Calculated properties

LaCrSe3 (space group Pnma) by r²SCAN → maximum magnetic moment on an individual atom 2.93 Bohr magnetons, saturation magnetic polarisation J_s 0.30 T, lowest energy among non-FM spin configurations, referenced to FM 8 meV per magnetic atom
GdY2AuO4 (space group P4/mmm) by GGA-PBE → maximum magnetic moment on an individual atom 6.83 Bohr magnetons, saturation magnetic polarisation J_s 0.58 T, abs(P(E_F)) 44 %, lowest energy among non-FM spin configurations, referenced to FM 0.0 meV per magnetic atom
Co3LiN (space group Pm-3m) by r²SCAN → maximum magnetic moment on an individual atom 1.66 Bohr magnetons, saturation magnetic polarisation J_s 1.12 T, abs(P(E_F)) 57 %, lowest energy among non-FM spin configurations, referenced to FM 87 meV per magnetic atom
MnWB (space group P-62m) by GGA-PBE → maximum magnetic moment on an individual atom 0.82 Bohr magnetons, saturation magnetic polarisation J_s 0.00 T, abs(P(E_F)) 0.0 %, lowest energy among non-FM spin configurations, referenced to FM -13 meV per magnetic atom
ZnFe2Y2Si3 (space group Amm2) by r²SCAN → maximum magnetic moment on an individual atom 2.62 Bohr magnetons, saturation magnetic polarisation J_s 0.43 T, abs(P(E_F)) 10 %, lowest energy among non-FM spin configurations, referenced to FM 2.8 meV per magnetic atom
NpNiBaN3 (space group Cmcm) by r²SCAN → maximum magnetic moment on an individual atom 1.25 Bohr magnetons, saturation magnetic polarisation J_s 0.00 T, abs(P(E_F)) 100 %
Ag2Fe3O2F7 (space group Ima2) by r2SCAN+U → maximum magnetic moment on an individual atom 3.81 Bohr magnetons, lowest energy among non-FM spin configurations, referenced to FM -218 meV per magnetic atom
CrTl3KF5 (space group R32) by r2SCAN+U → maximum magnetic moment on an individual atom 3.12 Bohr magnetons, saturation magnetic polarisation J_s 0.00 T, lowest energy among non-FM spin configurations, referenced to FM -158 meV per magnetic atom
HfEu2O4 (space group Cmce) by r²SCAN → maximum magnetic moment on an individual atom 6.65 Bohr magnetons, saturation magnetic polarisation J_s 1.56 T, lowest energy among non-FM spin configurations, referenced to FM 3 meV per magnetic atom
Na2CoSiO4 (sodium cobalt silicate) (space group Pc) by r2SCAN+U (remark: the magnetic order is undecided) → maximum magnetic moment on an individual atom 2.50 Bohr magnetons, saturation magnetic polarisation J_s 0.00 T, lowest energy among non-FM spin configurations, referenced to FM 0.0 meV per magnetic atom [experiment: Na2CoSiO4 (phase not stated): ordered moment 2.7 μB (for Co, 1.2 K)]
rhombohedral LaFeO3 (space group R-3c) by r2SCAN+rVV10 → maximum magnetic moment on an individual atom 3.78 Bohr magnetons, saturation magnetic polarisation J_s 0.00 T, lowest energy among non-FM spin configurations, referenced to FM -333.9 meV per magnetic atom [experiment: LaFeO3 (Pnma): ordered moment 4.6 μB (for Fe), saturation magnetisation 0.008294 T (weak ferromagnetism of canted antiferromagnet)]
PdCoF4 (space group P2_1/c) by r2SCAN+U → maximum magnetic moment on an individual atom 2.63 Bohr magnetons, saturation magnetic polarisation J_s 0.00 T, lowest energy among non-FM spin configurations, referenced to FM -41 meV per magnetic atom